We ran DD-r2SCAN on the Oᵢ defect in 2H-aluminium nitride (total spin moment of 1 μB in the -1 charge state and 0 μB in the -2 charge state, with a metastable structure in the -1 charge state) (remark: one charge is never the lowest (negative U); such values missed their lab check) and found that its Franck–Condon shift dFC in charge state -1, from the geometry of charge state -2 is 1.06 eV, its SHR in charge state -1, from the geometry of charge state -2 is 21, its ħΩ (charge -1, -1/-2 configuration coordinate) is 44 meV, its Franck–Condon shift dFC in charge state -2, from the geometry of charge state -1 is 1.74 eV, its SHR in charge state -2, from the geometry of charge state -1 is 35 and its ħΩ (charge -2, -1/-2 configuration coordinate) is 47 meV.
We ran HISS on the Cl(S) defect in tungstenite (tungsten(IV) sulfide) (space group P6₃/mmc, hexagonal) (total spin moment of 0 μB in the +1 charge state and 1 μB in the 0 charge state) (remark: such values missed their lab check) and found that its Franck–Condon shift dFC in charge state +1, from the geometry of charge state 0 is 0.47 eV, its SHR in charge state +1, from the geometry of charge state 0 is 16, its ħΩ (charge +1, +1/0 configuration coordinate) is 29 meV, its Franck–Condon shift dFC in charge state 0, from the geometry of charge state +1 is 0.23 eV, its SHR in charge state 0, from the geometry of charge state +1 is 13 and its ħΩ (charge 0, +1/0 configuration coordinate) is 18 meV.
When Co on Ga's site in beta-Ga2O3 (space group C2/m) (on the Ga site with 6 O neighbours at a mean 2.00 Å, net spin 0 μB at charge 0 and 1 μB at charge -1, in a metastable form at charge -1) is calculated with DD-r2SCAN (remark: the spin is unsure; a lower electronic state was found; such values missed their lab check), the Franck–Condon shift dFC in charge state 0, from the geometry of charge state -1 is 1.51 eV, the SHR in charge state 0, from the geometry of charge state -1 is 26, the ħΩ (charge 0, 0/-1 configuration coordinate) is 54 meV, the Franck–Condon shift dFC in charge state -1, from the geometry of charge state 0 is 1.50 eV, the SHR in charge state -1, from the geometry of charge state 0 is 30 and the ħΩ (charge -1, 0/-1 configuration coordinate) is 46 meV.
We ran HISS on the N(O) defect in m-zirconium(IV) oxide (at the O site with 3 Zr neighbors (average distance 2.09 Å), spin moment 1 μB in the +4 charge state and 0 μB in the +3 charge state, with the +3 charge state in a metastable structure) (remark: it has rearranged away from the named sites; one charge is never the lowest (negative U); such values missed their lab check) and found that its Franck–Condon shift dFC in charge state +4, from the geometry of charge state +3 is 1.91 eV, its SHR in charge state +4, from the geometry of charge state +3 is 47, its ħΩ (charge +4, +4/+3 configuration coordinate) is 37 meV, its Franck–Condon shift dFC in charge state +3, from the geometry of charge state +4 is 1.88 eV, its SHR in charge state +3, from the geometry of charge state +4 is 33 and its ħΩ (charge +3, +4/+3 configuration coordinate) is 55 meV.
We ran DD-r2SCAN on Si on Hf's site next to a vacancy of O in monoclinic HfO2 (space group P21/c) (on the O site with 3 Hf neighbours at a mean 2.08 Å, net spin 0 μB at charge 0 and 1 μB at charge -1) (remark: such values missed their lab check) and found that its Franck–Condon shift dFC in charge state 0, from the geometry of charge state -1 is 1.23 eV and its Franck–Condon shift dFC in charge state -1, from the geometry of charge state 0 is 1.61 eV.
When the Hᵢ-V(As) associate in zinc blende gallium monoarsenide (net moment 0 μB in the 0 state and 1 μB in the -1 state, metastable atomic configuration in the 0 and -1 states) is calculated with HSE06 (remark: one charge is never the lowest (negative U); such values missed their lab check), the Franck–Condon shift dFC in charge state 0, from the geometry of charge state -1 is 0.40 eV, the SHR in charge state 0, from the geometry of charge state -1 is 34, the ħΩ (charge 0, 0/-1 configuration coordinate) is 11 meV, the ħΩ (charge -1, 0/-1 configuration coordinate) is 12 meV and the free-to-bound emission linewidth at 0 K (hole capture in charge state -1) is 0.13 eV.
We ran DD-r2SCAN on the Se(C) defect in cubic carbon (space group Fd3̄m, cubic) (total spin moment of 1 μB in the +1 charge state and 0 μB in the 0 charge state) (remark: such values missed their lab check) and found that its Franck–Condon shift dFC in charge state +1, from the geometry of charge state 0 is 0.42 eV, its SHR in charge state +1, from the geometry of charge state 0 is 8.3, its ħΩ (charge +1, +1/0 configuration coordinate) is 50 meV, its Franck–Condon shift dFC in charge state 0, from the geometry of charge state +1 is 0.40 eV, its SHR in charge state 0, from the geometry of charge state +1 is 7.5 and its ħΩ (charge 0, +1/0 configuration coordinate) is 54 meV.
We ran DD-r2SCAN on the Sc(Si)-As(Si) associate in 4H-carborundum (first defect on the hexagonal (h) and second on the cubic (k) Si site, net magnetic moment 1 μB when the charge is +1 and 0 μB when it is 0) (remark: such values missed their lab check) and found that its Franck–Condon shift dFC in charge state +1, from the geometry of charge state 0 is 0.38 eV, its SHR in charge state +1, from the geometry of charge state 0 is 6.7, its ħΩ (charge +1, +1/0 configuration coordinate) is 49 meV, its Franck–Condon shift dFC in charge state 0, from the geometry of charge state +1 is 0.47 eV, its SHR in charge state 0, from the geometry of charge state +1 is 8.0 and its ħΩ (charge 0, +1/0 configuration coordinate) is 52 meV.
When the Nᵢ-As(Si) associate in diamond cubic elemental silicon (space group Fd3̄m, cubic) (total spin moment of 1 μB in the +1 charge state and 0 μB in the 0 charge state) is calculated with r2SCAN (remark: one charge is never the lowest (negative U); one charge would lose its carrier to a band; from an extrapolated curve; such values missed their lab check), the Franck–Condon shift dFC in charge state +1, from the geometry of charge state 0 is 0.24 eV and the SHR in charge state +1, from the geometry of charge state 0 is 13.
When the V(N)-O(N) associate in β-trisilicon tetranitride (at N sites with 3 Si neighbors (average 1.73 Å) and 3 Si neighbors (average 1.74 Å), spin moment 0 μB in the +2 charge state and 1 μB in the +1 charge state, with the +1 charge state in a metastable structure) is calculated with DD-r2SCAN (remark: one charge is never the lowest (negative U); the pair isn't bound at some charges; such values missed their lab check), the Franck–Condon shift dFC in charge state +2, from the geometry of charge state +1 is 0.97 eV, the SHR in charge state +2, from the geometry of charge state +1 is 19, the ħΩ (charge +2, +2/+1 configuration coordinate) is 44 meV, the Franck–Condon shift dFC in charge state +1, from the geometry of charge state +2 is 0.96 eV, the SHR in charge state +1, from the geometry of charge state +2 is 19 and the ħΩ (charge +1, +2/+1 configuration coordinate) is 42 meV.
We ran r2SCAN on the As(O) defect in corundum (aluminum(III) oxide) (total spin moment of 0 μB in the +5 charge state and 1 μB in the +4 charge state) (remark: it has rearranged away from the named sites; an unsure charge correction; such values missed their lab check) and found that its Franck–Condon shift dFC in charge state +5, from the geometry of charge state +4 is 1.19 eV, its SHR in charge state +5, from the geometry of charge state +4 is 20, its ħΩ (charge +5, +5/+4 configuration coordinate) is 50 meV, its Franck–Condon shift dFC in charge state +4, from the geometry of charge state +5 is 1.24 eV, its SHR in charge state +4, from the geometry of charge state +5 is 20 and its ħΩ (charge +4, +5/+4 configuration coordinate) is 52 meV.
We ran HSE06 on the Ge(Hf) defect in hafnium zirconate (space group Pc, monoclinic) (total spin moment of 1 μB in the +1 charge state and 0 μB in the 0 charge state) (remark: from an extrapolated curve; such values missed their lab check) and found that its Franck–Condon shift dFC in charge state +1, from the geometry of charge state 0 is 1.17 eV and its SHR in charge state +1, from the geometry of charge state 0 is 37.
We ran HISS on the Y(Hf) defect in zircon-type hafnium(IV) silicate (total spin moment of 1 μB in the 0 charge state and 0 μB in the -1 charge state) (remark: from an extrapolated curve; such values missed their lab check) and found that its Franck–Condon shift dFC in charge state 0, from the geometry of charge state -1 is 1.53 eV and its SHR in charge state 0, from the geometry of charge state -1 is 46.
We ran DD-r2SCAN on the C(La) defect in A-type lanthanum sesquioxide (total spin moment of 1 μB in the +2 charge state and 0 μB in the +1 charge state) (remark: the same atoms are lower as another defect; from an extrapolated curve; such values missed their lab check) and found that its Franck–Condon shift dFC in charge state +2, from the geometry of charge state +1 is 1.18 eV and its SHR in charge state +2, from the geometry of charge state +1 is 44.
When the Co(Y) defect in cubic yttrium sesquioxide (on Y bonded to 6 O at 2.28 Å on average, magnetization 5 μB per cell at charge +3 and 6 μB per cell at charge +2) is calculated with r2SCAN (remark: the same atoms are lower as another defect; may be a broken-symmetry spin state; the spin is unsure; one charge would lose its carrier to a band; from an extrapolated curve; such values missed their lab check), the Franck–Condon shift dFC in charge state +3, from the geometry of charge state +2 is 0.70 eV and the SHR in charge state +3, from the geometry of charge state +2 is 20.
We ran HSE06 on the Hᵢ-S(N) associate in wurtzite gallium mononitride (space group P6₃mc, hexagonal) (total spin moment of 1 μB in the +1 charge state and 0 μB in the 0 charge state, with a metastable structure in the +1 charge state) (remark: one charge is never the lowest (negative U); the pair isn't bound at some charges; such values missed their lab check) and found that its Franck–Condon shift dFC in charge state +1, from the geometry of charge state 0 is 0.80 eV, its SHR in charge state +1, from the geometry of charge state 0 is 18, its ħΩ (charge +1, +1/0 configuration coordinate) is 40 meV, its Franck–Condon shift dFC in charge state 0, from the geometry of charge state +1 is 1.08 eV, its SHR in charge state 0, from the geometry of charge state +1 is 20 and its ħΩ (charge 0, +1/0 configuration coordinate) is 51 meV.
We ran DD-r2SCAN on the C(O) defect in wurtzite zinc monoxide (space group P6₃mc, hexagonal) (total spin moment of 0 μB in the +4 charge state and 1 μB in the +3 charge state) (remark: the same atoms are lower as another defect; one charge is never the lowest (negative U); an unsure charge correction; such values missed their lab check) and found that its Franck–Condon shift dFC in charge state +4, from the geometry of charge state +3 is 1.27 eV, its SHR in charge state +4, from the geometry of charge state +3 is 70, its ħΩ (charge +4, +4/+3 configuration coordinate) is 16 meV, its ħΩ (charge +3, +4/+3 configuration coordinate) is 16 meV and its free-to-bound emission linewidth at 0 K (hole capture in charge state +3) is 0.39 eV.
When Pt on Ga's site in zinc-blende GaP (space group F-43m) (net spin 2 μB at charge +1 and 3 μB at charge 0) is calculated with HSE06 (remark: the spin is unsure; such values missed their lab check), the Franck–Condon shift dFC in charge state +1, from the geometry of charge state 0 is 0.13 eV, the SHR in charge state +1, from the geometry of charge state 0 is 6.4, the ħΩ (charge +1, +1/0 configuration coordinate) is 17 meV, the Franck–Condon shift dFC in charge state 0, from the geometry of charge state +1 is 0.14 eV, the SHR in charge state 0, from the geometry of charge state +1 is 7.0 and the ħΩ (charge 0, +1/0 configuration coordinate) is 19 meV.
We ran r2SCAN with HSE06 band edges on the Nb(B) defect in c-boron monophosphide (remark: a charge may not be stable; unreliable, as a larger cell changes the relaxation energy greatly) and found that its reorganization energy for electron capture by the q = +1 defect is 0.44 eV and its mean energy of the phonons coupled to electron capture by a center of charge +1 is 25 meV.
We ran r2SCAN on the Au(Sn) defect in cassiterite (tin(IV) oxide) (total spin moment of 0 μB in the +1 charge state and 1 μB in the 0 charge state) (remark: such values missed their lab check) and found that its Franck–Condon shift dFC in charge state +1, from the geometry of charge state 0 is 0.98 eV, its SHR in charge state +1, from the geometry of charge state 0 is 17, its ħΩ (charge +1, +1/0 configuration coordinate) is 51 meV, its Franck–Condon shift dFC in charge state 0, from the geometry of charge state +1 is 1.00 eV, its SHR in charge state 0, from the geometry of charge state +1 is 20 and its ħΩ (charge 0, +1/0 configuration coordinate) is 44 meV.
When the Naᵢ-Hf(Si) associate in low quartz (silicon(IV) oxide) (total spin moment of 0 μB in the +1 charge state and 1 μB in the 0 charge state) is calculated with r2SCAN (remark: one charge is never the lowest (negative U); such values missed their lab check), the Franck–Condon shift dFC in charge state +1, from the geometry of charge state 0 is 1.57 eV, the SHR in charge state +1, from the geometry of charge state 0 is 58, the ħΩ (charge +1, +1/0 configuration coordinate) is 22 meV, the ħΩ (charge 0, +1/0 configuration coordinate) is 25 meV and the free-to-bound emission linewidth at 0 K (hole capture in charge state 0) is 0.61 eV.
We ran HSE06 on interstitial H in zinc-blende ZnSe (space group F-43m) (net spin 0 μB at charge +1 and 1 μB at charge 0) (remark: a lower electronic state was found; one charge is never the lowest (negative U); such values missed their lab check) and found that its Franck–Condon shift dFC in charge state +1, from the geometry of charge state 0 is 2.79 eV.
When Hf on In's site next to a vacancy of Ga in InGaZnO4 (space group P2/m) (with its cations ordered, on the In site with 6 O neighbours at a mean 2.19 Å, net spin 2 μB at charge 0 and 1 μB at charge -1) is calculated with HISS (remark: one charge is never the lowest (negative U); such values missed their lab check), the Franck–Condon shift dFC in charge state 0, from the geometry of charge state -1 is 1.19 eV, the SHR in charge state 0, from the geometry of charge state -1 is 41, the ħΩ (charge 0, 0/-1 configuration coordinate) is 25 meV, the Franck–Condon shift dFC in charge state -1, from the geometry of charge state 0 is 1.43 eV, the SHR in charge state -1, from the geometry of charge state 0 is 44 and the ħΩ (charge -1, 0/-1 configuration coordinate) is 29 meV.
We ran HSE06 on the C(N) defect in sinoite (disilicon dinitride oxide) (total spin moment of 0 μB in the +1 charge state and 1 μB in the 0 charge state) (remark: a lower electronic state was found; such values missed their lab check) and found that its Franck–Condon shift dFC in charge state +1, from the geometry of charge state 0 is 0.67 eV, its SHR in charge state +1, from the geometry of charge state 0 is 11, its ħΩ (charge +1, +1/0 configuration coordinate) is 50 meV, its Franck–Condon shift dFC in charge state 0, from the geometry of charge state +1 is 0.79 eV, its SHR in charge state 0, from the geometry of charge state +1 is 12 and its ħΩ (charge 0, +1/0 configuration coordinate) is 55 meV.
When Sc on Mg's site in MgO (space group Fm-3m) (net spin 0 μB at charge +1 and 1 μB at charge 0) is calculated with r2SCAN (remark: from an extrapolated curve; such values missed their lab check), the Franck–Condon shift dFC in charge state 0, from the geometry of charge state +1 is 1.10 eV and the SHR in charge state 0, from the geometry of charge state +1 is 15.
We ran r2SCAN on Ir on Ge's site in rutile GeO2 (space group P42/mnm) (net spin 1 μB at charge 0 and 0 μB at charge -1) (remark: such values missed their lab check) and found that its Franck–Condon shift dFC in charge state 0, from the geometry of charge state -1 is 0.70 eV, its SHR in charge state 0, from the geometry of charge state -1 is 8.7, its ħΩ (charge 0, 0/-1 configuration coordinate) is 72 meV, its Franck–Condon shift dFC in charge state -1, from the geometry of charge state 0 is 0.70 eV, its SHR in charge state -1, from the geometry of charge state 0 is 8.7 and its ħΩ (charge -1, 0/-1 configuration coordinate) is 73 meV.
When Fe on B's site in BN (space group F-43m) (net spin 0 μB at charge +1 and 1 μB at charge 0, in a metastable form at charge 0) is calculated with DD-r2SCAN (remark: a lower electronic state was found; such values missed their lab check), the Franck–Condon shift dFC in charge state +1, from the geometry of charge state 0 is 0.59 eV, the SHR in charge state +1, from the geometry of charge state 0 is 6.2, the ħΩ (charge +1, +1/0 configuration coordinate) is 84 meV, the Franck–Condon shift dFC in charge state 0, from the geometry of charge state +1 is 0.63 eV, the SHR in charge state 0, from the geometry of charge state +1 is 6.5 and the ħΩ (charge 0, +1/0 configuration coordinate) is 87 meV.